Li4NbSnF12 (space group C2/m) / DFT-PBEsol / average volume per atom 10.8 Å3/atom
ordered ZnGeSb0.5P1.5 (space group C2) / PET-OMat-S (machine-learned potential) / E_f -0.13 eV/atom